First-principles data

indium phosphide, H–O complex (H_i–O_P) | HSE06 hybrid DFT | pair binding energy for EF at the VBM (isolated defects minus complex) 0.79 eV | pair binding energy for EF at midgap (isolated defects minus complex) 0.79 eV
Sn2Cd2AsP3 (C2), As antisite on the P site, Wyckoff position 4c at (0.25, 0.26, 0.74), growth conditions giving the defect its lowest formation energy | r2SCAN+rVV10 with HSE06 band edges | charge-state 0 formation energy (EF at the VB maximum) 0.00 eV